DFT results

1. low-density a-InGaZnO4 model with ρ = 4.75 g·cm⁻³, In atom (bonded to 5 O; 3.75 Å from the defect) at an O vacancy (charge 0; the missing O was bonded to 3 In and 1 Ga; nearest metals In at 1.6 Å, In at 2.2 Å, In at 2.5 Å, Ga at 2.6 Å and Zn at 3.4 Å): HSE06 on r2SCAN geometries (remark: such values missed their lab check, which had only other elements; a learned potential made the glass) quadrupole coupling C_Q of ¹¹⁵In 280 MHz